Computed values

compound	system	functional	remark	ΔE_seg (bulk Cu substitutional reference, negative = exothermic segregation) [eV]
Si at the Σ3 symmetric tilt boundary with (112) boundary plane and [1-10] tilt axis in fcc Cu	substituting for Cu 3.2 Å from the boundary plane, one solute atom per 0.63 nm²	DFT (r2SCAN)	this method missed its lab check	-0.04